First-principles data

HSE06 with spin–orbit coupling run on triclinic Cu2ZnSnSeS3 (space group P1), p-type carriers finished: (PF/τ)_max (300 K, abs(S) ≥ 100 μV/K) = 15 ×10¹⁰ W/(m K² s)